Computed values

Task: estimate the r²SCAN result for cubic Sr3Ir4In4(1 0 0) surface (I-43m, No. 217) (terminated by 2 In, with 2 Ir beneath).
Answer: mean in-plane tensile surface stress 0.4 N/m

Task: estimate the r²SCAN result for tetragonal HgCd4O5(3 1 0) surface (I4/m, No. 87) (HgCd4O5-terminated, with HgCd4O5 beneath).
Answer: mean in-plane tensile surface stress 2.4 N/m

Q: What does r²SCAN give for tetragonal LaAu2In2(1 1 2) surface (I4/mmm, No. 139) (Au-terminated, with LaIn2 beneath)?
A: The mean in-plane tensile surface stress is 1.0 N/m.

Task: estimate the r²SCAN result for gamma-CuTi-type TiAg(0 0 1) surface (Ag-terminated, with Ti beneath).
Answer: mean in-plane tensile surface stress 0.8 N/m